LAK on r2SCAN geometries run on non-crystalline Ga-Zn oxide of metal composition Ga:Zn = 1:2, interstitial H (charge 0; as H on metal; nearest metals Zn at 1.8 Å, Zn at 1.8 Å, Zn at 2.0 Å, Zn at 2.6 Å and Ga at 2.8 Å) (remark: not checked against measurements; a learned potential made the glass; the structure isn't a minimum in HSE06; this form is never the stable one in HSE06) finished: standard deviation of the complete electron paramagnetic resonance line shape from hyperfine coupling to indium, gallium and hydrogen nuclei = 10.0 mT, standard deviation σ of the entire In, Ga and H hyperfine pattern in ESR after removing the nucleus with the largest contribution = 1.2 mT, fractional spin participation ratio in a supercell of approximately 160 atoms = 0.071
DFT-PBEsol run on amorphous SiO₂ with 4.1 OH/nm², band of the antisymmetric C-H stretch of CH3 bonded to N (the higher in wavenumber of 2 such; 3 modes per cell) at the reacting site before the step O-H* + O-Hf(NEtMe)3* → (O)2Hf(NEtMe)2* + HNEtMe (earlier: Hf(NEtMe)4 binds at O-H and loses NEtMe as HNEtMe), cell covering 1.5 square nanometres (remark: not checked against measurements; one small patch, and a learned potential made the glass; rough, from few k-points) finished: IR intensity per cell summed over both in-plane directions = 12 km/mol